{"compound": "trigonal GaBN₂", "space_group": "P3m1", "method": "HSEsol", "calculated E_gap [eV]": 0.00}
{"compound": "rhombohedral Sc₄Ag₂NiAl", "space_group": "R3̄m", "method": "DFT (r2SCAN)", "calculated E_gap [eV]": 0.00}
{"compound": "hexachlorobenzene (C₆Cl₆)", "method": "HSE06+D3(BJ)", "calculated E_gap [eV]": 4.53}
{"compound": "trigonal Sc₂CI₂", "space_group": "P3̄m1", "system": "-1% biaxial strain in the (0001) plane", "method": "DFT (PBEsol)", "calculated E_gap [eV]": 0.00}
{"compound": "orthorhombic Ca₂Ni₆Cu₃Ag", "space_group": "Imm2", "system": "+1.5% uniaxial strain along [001]", "method": "DFT (r2SCAN)", "calculated E_gap [eV]": 0.00}
{"compound": "tetragonal AgBGeO₄", "space_group": "I4̄", "method": "DD-RSH-CAM", "calculated E_gap [eV]": 5.63}
{"compound": "MgAgAs-type TiPtGe", "system": "-1.2% biaxial strain in the (110) plane", "method": "DFT (LDA)", "calculated E_gap [eV]": 0.80}
{"compound": "tetragonal MnNb₂O₆", "space_group": "P4₂/mnm", "method": "r²SCAN+rVV10", "calculated E_gap [eV]": 0.82}